First-principles data

## gaseous V(vinyl)4, name: tetravinylvanadium
ωB97X-D3(BJ) results
V–C distance (center to ligand): 1.997 angstrom
minimum C-V-C angle: 102 deg
widest C–V–C angle: 113 deg